First-principles data

| Crystal | Case | Theory | Remark | Result |
|---|---|---|---|---|
| amorphous ZrF4 | reaction ZrCl3* + F* → Zr vacancy + ZrFCl3(g) at a top Zr atom (originally bonded to 6 F), 1.39 nm² cell | RPBE//r2SCAN+rVV10 | not checked against measurements; a state may be metastable; one site of one small amorphous model | E<sub>des</sub> of the etch product -0.09 eV |
| NH<sub>2</sub>/NH-terminated amorphous Si<sub>3</sub>N<sub>4</sub> (4.3 NH<sub>2</sub>/nm², 4.3 NH/nm²) | reaction N-H* + Hf(MeCp)2Me(OMe) → N-Hf(MeCp)2Me* + MeOH (Hf(MeCp)2Me(OMe) = methoxo(methyl)bis(methylcyclopentadienyl)hafnium) at a full inhibitor layer of acetylacetone (enol) (bound by Hacac + NH2* → C5H7O2* + NH3; 3.4 per nm²), less one molecule per cell,, 1.16 nm² supercell | optB88-vdW//r2SCAN+rVV10 | not checked against measurements; its edge-sharing tetrahedra may be unusually reactive; one patch of a glass that a learned potential made; the slab has a lower form | E(separated products) − E(separated reactants) 1.39 eV |